According to PBEsol ΔSCF on r2SCAN+rVV10 geometries, an N atom (in C6H18HfN3; bonded to 2 C and Hf, and to Ru of the surface; one of 2 alike) of the adsorbed product of the step Hf(NMe2)4 → Hf(NMe2)3* + NMe2* on clean Ru(0001) surface (coverage 0.99 per nm²) (remark: its lab check passed, but had no case like this; the product may have lower forms) has a N 1s BE (vs. E_F, one-point calibration to experiment) of 398.75 eV. At the rev-vdW-DF2//r2SCAN+rVV10 level, the reaction O-H* + Ru(tmm)(CO)3 → O-Ru(CO)3(tmm·H)* (Ru(tmm)(CO)3 = tricarbonyl(trimethylenemethane)ruthenium) at a full inhibitor layer of aniline (bound by aniline + OH* → C6H6N* + H2O; 3.8 per nm²), less one molecule per cell, on disordered RuO2 adlayer on Ru(0001) with surface OH coverage of 3.8 per nm² (model of native RuOx on Ru) (1.57 nm² cell) (remark: not checked against measurements; its electronic state is in doubt; one patch of a glass that a learned potential made) shows an apparent activation energy relative to the separated reactants of 0.68 eV, a transition-state energy relative to the adsorbed state of 1.46 eV and a shift of the transition-state energy by the inhibitor, inhibited less uninhibited surface, each at its best site of 0.58 eV. At the r2SCAN ΔSCF on HSE06 geometries level, a Si atom (bonded to 3 O at 1.62 to 1.64 Å and 1 Si at 2.42 Å; 1.2 Å from the defect's centre; 3.2 Å into the amorphous SiO2 from the interface) at an O vacancy (charge 0; 2.6 Å into the amorphous SiO2 from the interface) in a stack of SiO2 on Si(001) under 1.5% biaxial tension (remark: atoms' shifts narrowly missed their lab check; one small model of the interface; the frozen core made Si's shifts 12% too large in test molecules; includes this model's interface dipole) shows a Si 2p binding energy shift with respect to the average in the interior of defect-free silicon of 3.14 eV. According to transition-state theory on HSE06-D3(BJ)//r2SCAN+rVV10, the reaction O-H* + Ru(EtCp)2 → O-Ru(EtCp)* + EtCpH (Ru(EtCp)2 = bis(ethylcyclopentadienyl)ruthenium) at a full inhibitor layer of bis(dimethylamino)dimethylsilane (bound by SiMe2(NMe2)2 + H* → SiC4H12N* + C2H7N; 2.3 per nm²) on hydroxylated m-ZrO2(-111), bridging OH coverage 4.5 nm⁻² (1.33 nm² cell, gas at 10 Pa) (remark: not checked against measurements; from a constrained structure, not a true saddle; its electronic state is in doubt; the final products' energy is unknown; the reference layer relaxed to a lower form; with estimated vibrations) has a log10 of the site-normalized net reaction rate in s⁻¹ at 150 °C, with competing channels neglected of -77.1, a log10 of the site-normalized net reaction rate in s⁻¹ at 250 °C, with competing channels neglected of -62.8 and a log10 of the site-normalized net reaction rate in s⁻¹ at 350 °C, with competing channels neglected of -53.0. According to r2SCAN + T-matrix and Boltzmann transport, Sb_{Ga} in wurtzite GaN (charge +2, no free-carrier scattering, 1e20 defects/cm³, averaged over directions) (remark: this method missed its lab check on dopants that give free carriers; the defect's scattering is probably a little low) has a relative decrease in lattice thermal conductivity κ_L at 300 K of 37 % and an additional thermal resistivity at 300 K of 2.5 m K/kW. According to PBEsol, Mg-substituted wurtzite ZnO (50% cation-site substitution) (stress-free, one quasi-random Zn24Mg24O48 cell, lowest unconstrained path found for polarization reversal in 48 formula units) (remark: not checked against measurements; its saddle is one of uniform reversal) has a ΔE_sw (switching barrier) of 35.3 meV per formula unit. According to HISS, amorphous indium gallium oxide (In:Ga = 1:1) with self-trapped holes forming a peroxide defect of charge +2 (on atoms within a few Å of an O site at the top of the valence band, originally bonded to In at 2.00 Å, In at 2.04 Å) (remark: a learned potential made the glass; not checked against measurements, and a related check on crystals missed; a single hole may be bound too weakly; one site in one model; includes a lasting rearrangement of the glass) has an effective correlation energy U of -0.35 eV. At the ωB97X-D3(BJ) level, gaseous Se(SH)2 (name: bis(sulfanyl)selenium) shows a centre-to-ligand Se–S distance of 2.179 Å and a θ(S–Se–S) of 104 degrees. At the r2SCAN+rVV10 level, a periodic stack of TiO2 and GeO2 (110) layers sharing one rutile lattice (2 and 1 cation planes in turn, stress-free, space group Cmmm) (remark: not checked against measurements) shows an avg. bond distance for Ti of 1.942 Å, a shortest Ti–X bond (X = any bonded atom) of 1.924 Å, an effective co-ordination number of titanium of 6, a maximum Ti displacement from the ideal position of 0.03 Å, an avg. bond distance for Ge of 1.914 Å and a shortest Ge–X bond (X = any bonded atom) of 1.893 Å. At the HISS level, an O vacancy with added 2 F near the interface of HfO2/SiO2 on Si0.75Ge0.25(001) strained to Si (0.1 Å into the amorphous SiO2 from interface 1, the upper (001) face of Si0.75Ge0.25 against SiO2) (remark: one site in one model; shallow levels aren't counted) shows a stable charge state across the Si0.75Ge0.25 band gap of 0.00 e. At the r2SCAN level, an In atom (bonded to 6 O; 3.54 Å from the defect) at interstitial H (charge +1; as a hydroxyl; nearest metals Ga at 2.5 Å, Ga at 2.5 Å, In at 2.6 Å, Ga at 2.9 Å and Ga at 3.3 Å) in amorphous multicomponent oxide with In, Ga and Zn cations in a mole ratio of 1:2:1 (remark: such values missed their lab check, which had only other elements; a learned potential made the glass) shows a ¹¹⁵In quadrupolar coupling constant C_Q of 187 MHz and an EFG asymmetry parameter η of 0.63. According to r2SCAN, a Ga atom (bonded to 4 O; 2.23 Å from the defect) at an O vacancy (charge +2; the missing O was bonded to 1 In, 2 Ga and 1 Zn; nearest metals Ga at 2.2 Å, Ga at 2.2 Å, In at 2.3 Å, Zn at 2.7 Å and In at 3.3 Å) in amorphous InGaZnO4 (remark: not checked against measurements; a learned potential made the glass; without the cell's charged background, about 0.2 eV higher per unit of positive charge; with the core hole its sign may differ) has a Ga 1s binding energy shift without final-state effects, relative to the Ga average in the defect-free film of -0.01 eV and a Ga 1s binding energy shift in the initial-state approximation, relative to the same atom without the defect of -0.09 eV. According to r2SCAN, an In atom (with a share of the trapped electrons; neighbours O at 2.17, 2.25, 2.26 and 2.33 Å; nearest metal In at 3.12 Å; 1.92 Å from the defect) at an O vacancy (charge 0; the missing O was bonded to 3 In; nearest metals In at 1.9 Å, In at 2.4 Å, In at 3.1 Å, In at 3.7 Å and In at 3.8 Å) in amorphous In2O3 (remark: a learned potential made the glass; the structure isn't a minimum in HSE06; it may ionize in a larger cell; includes a lasting rearrangement of the glass) has an additional s electron count in the atom's sphere compared with its defect-free value of 0.18. At the r2SCAN+rVV10 level, hexafluorobutadiene adsorbed on bare monoclinic HfO2(-111) (coverage 0.76 per nm², intact) (remark: at best metastable, as a reacted form is lower in r2SCAN+rVV10) shows a total Bader charge summed over the adsorbate atoms, net of nuclear charge of -0.20 e and a VL shift upon adsorption of 0.52 eV. According to r2SCAN+rVV10, the etch step (*O)2GeF2 + HF(g) → (*O)GeF3 + *OH (HF breaking the Ge-O back bond; once the site has reacted with 1 HF; Ge in place of the reacting Si atom) on (101)-oriented α-cristobalite SiO2 with 4.9 single surface silanol groups per square nanometer (1.63 nm² cell) (remark: charges from the smooth valence density) has a summed Bader partial charge of the atoms supplied by the gas (after reaction, before product desorption) of 0.00 e. According to RPBE//r2SCAN+rVV10, the removal of one surface atom as MgF2(g) on initially bare (100)-oriented MgO after a surface uptake of 8.5 × 10¹⁴ HF/cm² (1.41 nm² cell) (remark: not checked against measurements; a rebuilt layer, which a real surface needn't reach; an upper bound) has a lowest removal energy found among the sites, with any ligands supplied by the surface of 4.16 eV. According to scalar-relativistic Hartree-Fock, a pair of neutral Cl and Se atoms in vacuum (lowest electronic state found, head-on collision, by centre-of-mass energy) (remark: not checked against measurements) has a distance of closest approach at 1 eV of 1.771 Å, a distance of closest approach at 3 eV of 1.673 Å, a distance of closest approach at 10 eV of 1.500 Å, a distance of closest approach at 30 eV of 1.290 Å, a distance of closest approach at 100 eV of 1.019 Å and a distance of closest approach at 300 eV of 0.750 Å. According to ωB97X-D3(BJ), gaseous ScCp2 (name: bis(cyclopentadienyl)scandium) has a Hirshfeld charge on Sc of 0.34 e, a sum of Hirshfeld atomic charges over each C5H5 ligand of -0.17 e, a Hirshfeld spin population on the Sc atom of 0.77 and a Hirshfeld spin population on each cyclopentadienyl ligand of 0.12. According to r2SCAN, fcc Ir [111]-tilt asymmetric GB (0 1 -1)/(-4 5 -1) (49.1°) has a largest interstitial site radius, center to nearest nucleus of 2.20 Å. At the B2GP-PLYP-D3(BJ)//ωB97X-D3(BJ) level, the gas-phase dissociative ionization e⁻ + Cd(OH) → Cd⁺ + OH + 2 e⁻ (remark: not checked against measurements) shows a thermochemical threshold E_th(0 K) of 10.17 eV. At the DLPNO-CCSD(T)/CBS//B3LYP-D4 plus ωB97M-V/SMD solvation with no outer waters level, the aqueous equilibrium [WO2(HPO4)(OH)2(H2O)]²⁻ + H3PO4 ⇌ [WO2(HPO4)(H2PO4)(OH)(H2O)]²⁻ + H2O (ligand, in any protonation state: phosphate) (remark: not checked against measurements, and ωB97M-V/SMD's mean absolute error on binding constants is 8.1 log units) shows a logarithmic equilibrium constant log K at 25 °C of 10.0. At the optB88-vdW//rev-vdW-DF2 level, the bond scission of adsorbed HCO that gives CO* and H* on molybdenum (321) (remark: the same calculation in rev-vdW-DF2 missed its lab check) shows an E_a from the adsorbed reactant of 0.64 eV. According to HSE06 on r2SCAN+rVV10 geometries, the 180° wall between polar domains on the (10-10) plane of wurtzite Al0.667Yb0.333N (the zigzag inversion boundary IDB*, one random arrangement of 216 sites) (remark: not checked against measurements) has a domain wall energy per unit area of 145 mJ/m² and an average Peierls-type barrier for one-step motion of a flat domain wall of 371 mJ/m². At the r2SCAN+rVV10 with HSE06 band edges level, Ta_{i} in 2H-WSe2 (with the pure elements as reservoirs) (remark: a lower state may be missing; not checked against measurements) shows a defect formation enthalpy with the Fermi energy at midgap of 4.89 eV and a stable charge state q at midgap E_F of 2 e. At the r2SCAN+rVV10 level, B-doped tetragonal (P42/nmc) ZrO2 with B on 12.5% of cation sites and compensating vacancies on 3.12% of O sites (stress-free, one quasi-random Zr28B4O62 cell) (remark: not checked against measurements; the tetragonal cell is distorted, and is tetragonal only on average) shows a shortest pseudocubic lattice parameter of 4.991 Å, an intermediate pseudo-cubic cell parameter of 5.057 Å and a largest of the three pseudocubic cell lengths of 5.254 Å. According to LC-ωPBE, a •N≡Ga3 center near the interface of Si3N4 on GaN(1-100) (1.0 Å into the GaN from interface 2, total charge 0, reaction: N• + H2 → N-H + H) (remark: one path at one site in one model; the start was held apart, and is no minimum; a doubtful saddle; no saddle lies above both ends; more than one step, with one saddle converged; not checked against measurements) has a ΔE‡ (forward) of 0.00 eV. According to RPBE//rev-vdW-DF2, the reaction HBr* → Br* + H* on Si-terminated C54-TiSi2(111) precovered with 8.8 Br per nm² (1.36 nm² cell) (remark: the surface itself rearranges; the layer has a lower arrangement that the search missed; the layer rearranges into a higher form than its reference, and a lower one may exist; the search may have missed a lower arrangement of the layer; may include a further rebuilding of the surface; the layer is metastable) has a reverse reaction barrier with respect to separately adsorbed products of 1.50 eV. At the RPBE//r2SCAN+rVV10 level, H2O adsorbed on a full inhibitor layer of 3-hexyne (bound by hexyne → C6H9* + ½ H2; 3.4 per nm²) on clean W(110) surface (1.48 nm² cell) (remark: r2SCAN+rVV10 missed its lab check on layers' densities and losses) shows a molecular adsorption energy (negative if bound) of 0.53 eV. According to r2SCAN with semicore states, a Ga atom (bonded to 5 O at 1.84 to 2.02 Å) in amorphous Ga2O3 (defect-free, quenched sample 1) (remark: such values missed their lab check; a learned potential made the glass) has a nuclear quadrupole coupling constant C_Q of ⁷¹Ga of -21.7 MHz. According to HSE06, the (O_{i}–Si_{N}) defect complex in beta-Si3N4 (charge 0, spin 1/2, on the N site with 3 Si at a mean 1.74 Å, about C1 symmetry, nucleus: Si with 1 N at 2.07 Å and 1 Si at 2.27 Å, part of the defect and with the most spin) (remark: this charge is never the stable one) has a spin density integrated over the atom's Voronoi cell of 0.636 electrons, a local s-channel spin population (PAW-sphere projection) of 0.004 electrons, an integrated p spin density inside the atomic PAW sphere of 0.252 electrons and an atomic d spin population ρ_d (PAW sphere) of 0.004 electrons. At the r2SCAN+rVV10 level, the reaction Al* + pyridine(g) → Al(py)* (py = pyridine) at the added Al atom (originally bonded to 5 F) on (01-12) face of α-AlF3 after addition of one AlF3 formula unit (1.92 nm² cell) (remark: not checked against measurements; a state may be metastable) shows a reaction energy of the ligand's uptake of -1.41 eV. At the HISS level, interstitial O in alpha-Al2O3 (R-3c) (net spin 1 μB at charge -1 and 0 μB at charge -2) (remark: one charge is never the lowest (negative U)) shows a total mass-weighted distortion ΔQ (-1/-2) of 3.63 amu^½ Å and a largest atom displacement on changing charge state, -1/-2 of 0.38 Å.